{"formula": "a free-standing (101) film of 6 cation layers cut from tetragonal (P42/nmc) ZrO2", "case": "indexed on a 3.6 × 3.6 × 5.2 Å cell, bare, doped with 1 Ba for Zr and 1 O vacancy per 45 Å² cell, dopants in the outermost cation layer", "xc": "PBEsol on r2SCAN+rVV10 geometries", "remark": "not checked against measurements", "incorporation energy per Ba dopant from rocksalt BaO, with monoclinic ZrO2 as by-product [eV per Ba]": -1.838, "change in vacuum-level offset upon doping (face nearer the dopants minus far face) [eV]": -1.21}
{"formula": "m-HfO2 (001) slab in vacuum (P21/c, 6 cation layers)", "case": "2×1, bare, 1 Ba for Hf and 1 O vacancy per cell (53 Å²), dopants in the cation layer just beneath the outermost one", "xc": "r2SCAN on r2SCAN+rVV10 geometries", "remark": "not checked against measurements", "incorporation energy per Ba dopant from rocksalt BaO, with monoclinic HfO2 as by-product [eV per Ba]": 0.904, "change in vacuum-level offset upon doping (face nearer the dopants minus far face) [eV]": 0.05}